First-principles data

At the r2SCAN level, Nb2V4InSn (Amm2) shows a K0 of 129 GPa.
At the r²SCAN+U level, Ti4O5 (I4/m) shows a calculated smallest direct band-gap energy Eg,dir of 1.03 eV.
According to r2SCAN, Ba2ReO3N (Cmcm) has a mean atomic volume of 15.4 Å^3/atom.
At the PBEsol+DMFT at 600 K with a fixed double counting, paramagnetic level, Nb₂Mn₄Si₅ (Ibam) (double counting: fixed, kelvin: 600) shows an Eg (DMFT, paramagnetic) of 0.0 eV, a DMFT mass renormalization of 1.80, a γ per formula unit (DMFT) of 54.5 mJ/(mol K²), a maximum persistent local magnetic moment along one axis in the paramagnetic state (DMFT) of 1.00 μ_B and a largest unscreened (instantaneous) local moment along one axis within DMFT of 2.14 μ_B.
At the r2SCAN level, ScHfMn₃Co (Cm) shows a K0 of 99 GPa.
At the r2SCAN level, MgFe₂Ni₃Sb₃ (P6₃mc) (remark: the magnetic order is undecided) shows a maximum atomic magnetic moment μ_max of 3.22 μ_B, a saturation magnetization of 0.58 T and a Fermi-level spin polarization magnitude of 22 %.
According to r²SCAN+rVV10, FeSc₂TaS₆ (F222) has a maximum atomic magnetic moment μ_max of 3.56 μ_B, a saturation magnetization of 0.00 T, a Fermi-level spin polarization magnitude of 0.00 % and a lowest energy among non-FM spin configurations, referenced to FM of -9 meV per magnetic atom.
At the r2SCAN level, Sr₂AlSbO₅ (I4/mmm) shows a density of 4.74 g/cm³, an E_hull (compound itself excluded from the hull) of 163 meV atom⁻¹ and a cohesion energy of 5.28 eV per atom.
At the r²SCAN+rVV10 level, a (101̄)-oriented surface of ordered Sn₀.₅Ge₀.₅Te (Pm) shows a surface energy γ of 0.38 J/m².
At the r²SCAN+rVV10 level, Bi₃NbO₃ (P1̄) (nonmagnetic calculation) shows a density of 8.28 g/cm³, a cohesion energy of 4.79 eV per atom and an electronic density of states at the Fermi level N(EF) of 0.081 per eV per atom.
According to r²SCAN+rVV10, Mn₂VS₃ (P6̄m2) has a density of 4.28 g/cm³, an E_hull (compound itself excluded from the hull) of 38 meV atom⁻¹ and a cohesion energy of 4.66 eV per atom.
According to r2SCAN, Ag2GaAlO4 (C2/c) has a mean atomic volume of 11.5 Å^3/atom.